Computed values

| Formula | Theory | Remark | Migration energy of the substitutional zinc–aluminum vacancy complex along [001] [eV] | Migration energy of the substitutional zinc–aluminum vacancy complex along [1-20] [eV] | Em^[001] (Zn interstitial/interstitialcy) [eV] | Em^[1-20] (Zn interstitial/interstitialcy) [eV] |
|---|---|---|---|---|---|---|
| zinc grain-boundary diffusion along the CSL Σ5 (210)[001] symmetric tilt boundary in face-centred cubic aluminum | PBEsol | the same calculation in r2SCAN missed its lab check | 0.46 | 0.55 | 0.46 | 0.83 |